DFT results

r2SCAN, on the structure from r2SCAN+rVV10, of the electrons alone run on Cs₂WO₄ [C2/m, No. 12] finished: refractive index in r2SCAN = 1.656, birefringence in r2SCAN = 0.024
r2SCAN, on the structure from r2SCAN+rVV10, of the electrons alone run on RbLi₂CuS₂ [I4/mmm, No. 139] finished: refractive index in r2SCAN = 1.958, birefringence in r2SCAN = 0.204